First-principles data

Task: estimate the DFT-r2SCAN result for hexagonal Ta₄TiSe₈ (P6₃/mmc).
Answer: formation energy -1.05 eV per atom

Q: What does DFT-r2SCAN give for hexagonal MnNiGa (P63/mmc)?
A: The formation energy is -0.37 eV per atom.

Q: What does DFT-r2SCAN give for orthorhombic SnPtO₄ (Cmmm)?
A: The formation energy is -1.22 eV per atom.

Task: estimate the DFT-r2SCAN result for cubic GaCuRhSc (F-43m).
Answer: formation energy -0.62 eV per atom

Task: estimate the DFT-r2SCAN result for TbPdAl (P-62m).
Answer: formation energy -0.92 eV per atom

Q: What does DFT-r2SCAN give for monoclinic InAu₄Pd (C2/m)?
A: The formation energy is -0.19 eV per atom.

Q: What does DFT-r2SCAN give for orthorhombic Rh₂MgP (Pnma)?
A: The formation energy is -0.79 eV per atom.

Q: What does DFT-r2SCAN give for tetragonal InPd₄Ca₂Ge₃ (P-4m2)?
A: The formation energy is -0.70 eV per atom.

Task: estimate the r2SCAN+U+rVV10 result for trigonal MnCaTlBr₆ (P-3).
Answer: formation energy -1.36 eV per atom

Task: estimate the DFT-r2SCAN result for Cr4SnGeN2 (P-6m2).
Answer: formation energy -0.32 eV per atom

Q: What does r2SCAN+U give for Ni2PtUO8 (Cmmm)?
A: The formation energy is -1.60 eV per atom.

Task: estimate the r2SCAN+rVV10 result for Rb3Ge2Cl7 (I4/mmm).
Answer: formation energy -1.65 eV per atom

Task: estimate the DFT-r2SCAN result for tetragonal Ni₉VZr₂ (P4/mmm).
Answer: formation energy -0.30 eV per atom

Task: estimate the r2SCAN+U+rVV10 result for rhombohedral FeTlRb₂Cl₆ (R-3m).
Answer: formation energy -1.56 eV per atom

Task: estimate the DFT-r2SCAN result for Zr3RhGa3Ge2 (P-62m).
Answer: formation energy -0.68 eV per atom

Task: estimate the DFT-r2SCAN result for hexagonal AgLiC₂ (P-6m2).
Answer: formation energy 0.34 eV per atom

Task: estimate the r2SCAN+rVV10 result for monoclinic PbAgBrCl₂ (P2₁/m).
Answer: formation energy -1.00 eV per atom

Task: estimate the DFT-r2SCAN result for hexagonal Ga₃AuY₃Ge₂ (P-62m).
Answer: formation energy -0.74 eV per atom

Q: What does r2SCAN+rVV10 give for cubic CuFr₂AsBr₆ (Fm-3m)?
A: The formation energy is -1.10 eV per atom.

Q: What does DFT-r2SCAN give for tetragonal BiPd₆Sc (P4/mmm)?
A: The formation energy is -0.56 eV per atom.

Task: estimate the r2SCAN+rVV10 result for monoclinic Cs₃IBr (P2₁/m).
Answer: formation energy -1.47 eV per atom

Task: estimate the r2SCAN+rVV10 result for tetragonal TaLi₂NaSe₄ (P-42m).
Answer: formation energy -1.11 eV per atom

Task: estimate the DFT-r2SCAN result for hexagonal Rh₆ScAs₄ (P-6m2).
Answer: formation energy -0.70 eV per atom

Q: What does DFT-r2SCAN give for monoclinic Co₃Ti₄Zr₂N₃ (C2/c)?
A: The formation energy is -1.09 eV per atom.